Calculated properties

In4Ga2AlP7 [#8], neutral antisite aluminum on the phosphorus sublattice (site 3 of 7), 42 atoms per supercell by MS1 (remark: doubtful: the moment doesn't fit the electron count, so bands are partly filled on this k-mesh) → total magnetization of the cell 1.014 μB, max. atomic spin moment m_s 0.090 μB